With PBEsol, we obtain for the (010) surface of Ca5S4Se [C2/m] (6.0 Å film) an ionization energy of 4.02 eV.
Calculations on Pd2ZnIn [P4/mmm] with HSE06 yield a density of states within about 0.4 eV of the Fermi level of 0.316 states/eV per atom.
With r2SCAN, we obtain for the (100) surface of EuAgSeF [P4/nmm] (10.2 Å film) a net moment of 1.75 μB/atom.
With HSE03, we obtain for a (100)-oriented Cs$_{2}$VF$_{4}$ surface [I4/mmm] (8.5 Å thick) (remark: not the ground state) a theoretical band gap of 1.70 eV.